- (001)-oriented C$_4$H$_{20}$MnN$_4$O$_{18}$V$_6$ surface (P-1, No. 2), O (out of V$_2$OH) termination above V, half a layer of O, O, OH, OH$_2$, CH, V$_2$H (out of V$_2$OH) and CNH, from the bulk band edges: HSE06 ionization potential 8.47 eV
- (010)-oriented BaGa$_2$O$_3$S surface (Imm2, No. 44), Ba$_2$S$_2$ termination above 2 O, from the bulk band edges: HSE06 ionization potential 6.20 eV
- (10-17)-oriented BiSiSe$_3$ surface (R-3, No. 148), Se termination above Se (out of SiSe), Si (out of SiSe), BiSe and Se, from the bulk band edges: HSE06 ionization potential 5.49 eV
- (010)-oriented Na$_2$Cu$_2$Si$_4$O$_{11}$ surface (P-1, No. 2), Na termination above O and Si, from the bulk band edges: r²SCAN ionization potential 5.08 eV
- (001)-oriented ordered ZnTe$_{0.5}$Se$_{0.5}$ surface (P-4m2, No. 115), half a layer of Zn termination above Se, from the bulk band edges: r²SCAN+rVV10 ionization potential 5.39 eV
- (001)-oriented Cd$_4$Te$_2$SeS surface (I-42m, No. 121), half a layer of Cd termination above SeS, from the bulk band edges: HSE06 ionization potential 5.75 eV
- (01-12)-oriented calcite-type ScBO$_3$ surface, half a layer of BO termination above O, from the bulk band edges: r²SCAN ionization potential 8.34 eV
- HfS3 (P21/m), (101) surface, ending in S over S and HfS, from the bulk band edges: r²SCAN+rVV10 ionization potential 6.04 eV
- (101)-oriented K$_2$Na$_3$SiP$_3$ surface (Pnma, No. 62), Na termination above P, from the bulk band edges: r²SCAN+rVV10 ionization potential 3.10 eV
- (110)-oriented AgInCr$_4$Se$_8$ surface (F-43m, No. 216), Cr termination above 2 Se, from the bulk band edges: HSE06 ionization potential 5.55 eV
- Sr3Mg2Cu2As4 (P-3m1), (0001) surface, ending in Mg over As, from the bulk band edges: r²SCAN ionization potential 2.79 eV
- (105)-oriented Ag$_3$InAl$_2$Se$_6$ surface (I-4, No. 82), InSe termination above Se, from the bulk band edges: r²SCAN+rVV10 ionization potential 5.90 eV
- (010)-oriented K$_3$NpO$_4$(OH)$_2$·2H$_2$O surface (P2$_1$/c, No. 14), H termination above KO, from the bulk band edges: HSE06 ionization potential 6.02 eV
- (100)-oriented GeO$_2$ surface (Pna2$_1$, No. 33), O termination above Ge, O and O, from the bulk band edges: HSE06 ionization potential 9.30 eV
- thortveitite (Sc$_2$Si$_2$O$_7$), (111)-oriented surface, O termination above ScO, from the bulk band edges: r²SCAN ionization potential 7.25 eV
- (110)-oriented K2NiF4-type Rb$_2$CdCl$_4$ surface, half a layer of Cl termination above Rb$_2$CdCl$_2$, from the bulk band edges: r²SCAN+rVV10 ionization potential 7.50 eV
- (110)-oriented Sr$_4$BiSbO surface (I4mm, No. 107), half a layer of Sr termination above Sr$_2$BiSbO, from the bulk band edges: HSE06 ionization potential 2.57 eV
- (10-12)-oriented In$_2$Se$_3$ surface (P-3m1, No. 164), Se termination above In, from the bulk band edges: r²SCAN+rVV10 ionization potential 5.81 eV
- MnP2O6 (C2/c), (11-1) surface, ending in O over Mn (out of MnO), O (out of PO), PO2, O, O, P2O (out of P2O2) and O, from the bulk band edges: r²SCAN+U ionization potential 7.64 eV
- (11-20)-oriented K$_6$CdO$_4$ surface (P6$_3$mc, No. 186), K (out of KO) termination above O (out of KO) and K, from the bulk band edges: HSE06 ionization potential 2.61 eV
- (100)-oriented Ba$_3$InP$_3$ surface (Pnma, No. 62), P termination above Ba, from the bulk band edges: HSE06 ionization potential 3.04 eV
- (10-10)-oriented ordered Mg$_{0.125}$Zn$_{0.875}$O surface (P3m1, No. 156), Zn$_2$O$_2$ termination above Zn$_2$O$_2$ and Zn$_2$O$_2$, from the bulk band edges: HSE06 ionization potential 7.13 eV
- SrS3 (Aea2), (100) surface, ending in S over SrS, from the bulk band edges: r²SCAN+rVV10 ionization potential 4.49 eV
- Ni5O8 (C2/m), (110) surface, ending in O over Ni, from the bulk band edges: r²SCAN+U ionization potential 5.28 eV